{"compound": "W2MoS3Se3", "space_group": "Cm", "system": "sheet, 1 layer", "method": "PBE+D3(BJ)", "remark": "doubtful", "E_vac − E_CBM [eV]": 3.55}
{"compound": "silver chloride", "system": "slab cut parallel to the (001) plane, ~11 Å thick, outermost Ag replaced by Li", "method": "PBEsol", "E_vac − E_CBM [eV]": 3.31}
{"compound": "ordered Cd0.5Zn0.5Te(100) slab", "space_group": "Pmn21, no. 31", "system": "4.5 Å thick", "method": "PBE", "E_vac − E_CBM [eV]": 3.22}
{"compound": "lead tin telluride PbSnTe2", "space_group": "P4/mmm, no. 123", "system": "(110)-oriented surface, 16.2 Å thick", "method": "PW91", "E_vac − E_CBM [eV]": 3.92}
{"compound": "wurtzite SiGe", "space_group": "P63mc", "system": "(10-10) surface, 10.1 Å film, hydrogen-capped", "method": "HSE06@PBE", "E_vac − E_CBM [eV]": 3.29}
{"compound": "BiSbSeTe2", "space_group": "R3m", "system": "sheet, 1 layer", "method": "PBE+D3", "remark": "doubtful", "E_vac − E_CBM [eV]": 4.15}
{"compound": "MnP2SnSe4S2", "system": "sheet", "method": "PBE", "E_vac − E_CBM [eV]": 4.12}
{"compound": "ordered Ga0.2Al0.8P(11-20) slab", "space_group": "R3m, no. 160", "system": "3.9 Å thick", "method": "PBE", "E_vac − E_CBM [eV]": 3.75}
{"compound": "wolframite-type ScTaO4", "space_group": "P2/c", "system": "(010) surface, 17.0 Å film", "method": "PBEsol", "E_vac − E_CBM [eV]": 2.99}
{"compound": "Si3CGe2(100) slab", "space_group": "Imm2, no. 44", "system": "3.6 Å thick", "method": "PBE", "E_vac − E_CBM [eV]": 4.17}
{"compound": "WSeTe", "space_group": "Pnma, no. 62", "system": "free-standing 2D crystal, 1-layer", "method": "LDA", "E_vac − E_CBM [eV]": 3.69}
{"compound": "lead bromide", "system": "Pb-site Sb in a sheet, with 25% antimony", "method": "PBEsol", "E_vac − E_CBM [eV]": 4.90}
{"compound": "massicot (lead(II) oxide)", "system": "free-standing 2D crystal, 2L", "method": "PBE+D3(BJ)", "E_vac − E_CBM [eV]": 2.31}
{"compound": "germanium monosulfide", "system": "neutral S antisite on the Ge site in a sheet, simulation box of 32 atoms", "method": "r2SCAN", "remark": "doubtful", "E_vac − E_CBM [eV]": 3.50}
{"compound": "α-Ga2O3", "space_group": "R-3c", "system": "(10-11) surface, 6.2 Å film", "method": "HSE06@PBE", "E_vac − E_CBM [eV]": 4.70, "expt.": "Ga2O3 (β): electron affinity = 4 eV (bulk)"}
{"compound": "cadmium magnesium sulfide Cd2MgS3", "space_group": "P3m1, no. 156", "system": "(11-20)-oriented surface, 4.1 Å thick", "method": "TPSS", "E_vac − E_CBM [eV]": 3.46}